First-principles data

- polar orthorhombic (Pca21) Hf0.5Zr0.5O2 with Ga on 3.12% of the cation sites and Ta on 3.12% of the cation sites, stress-free, one quasi-random Hf15Zr15GaTaO64 cell, uniform polarization reversal through the tetragonal structure: DFT (PBEsol) (remark: the same calculation in r2SCAN+rVV10 missed its lab check; real films switch at far lower fields) ideal coercive field from the steepest point of the switching energy profile, forward 12.0 MV/cm, intrinsic switching field from the maximum slope of the energy path, backward 11.5 MV/cm
- amorphous In-Ga-Zn oxide (In:Ga:Zn = 3:1:2), O atom (bonded to 1 In, 1 Ga and 2 Zn at 1.83 to 2.27 Å), defect-free, quenched sample 7: HSE06 on r2SCAN geometries (remark: such values missed their lab check; a learned potential made the glass) nuclear quadrupole coupling constant C_Q of ¹⁷O -2.69 MHz
- amorphous In-Ga mixed oxide with a molar In-to-Ga ratio of 2:1, O atom (bonded to 4 In at 2.13 to 2.28 Å), defect-free, quenched sample 1: r2SCAN with semicore states (remark: such values missed their lab check; a learned potential made the glass) nuclear quadrupole coupling constant C_Q of ¹⁷O -2.81 MHz
- a-InGaZnO (In:Ga:Zn = 5:1:3), O atom (bonded to 4 In; 3.49 Å from the defect) at an O vacancy holding two H (charge 0; as two H on metals; the missing O was bonded to 2 In and 1 Zn; nearest metals In at 2.1 Å, In at 2.1 Å, Zn at 2.2 Å, In at 3.2 Å and Zn at 3.2 Å): r2SCAN meta-GGA (remark: not checked against measurements; a learned potential made the glass; with the core hole its sign may differ) ΔE$_{B}$(O 1s, initial state) with respect to the pristine-film O average -0.09 eV, initial-state oxygen 1s core-electron binding energy minus that of the same atom without the defect -0.49 eV